Formula, Symmetry, Functional, Result
Ca3 F3 P1, "Pm-3m, no. 221", PET-MAD-S 1.6 (machine-learned potential), formation enthalpy -2.88 eV atom⁻¹
Ag1 Ni1, "P4/mmm, no. 123", PBEsol, net magnetic moment μ 0.14 μ_B/atom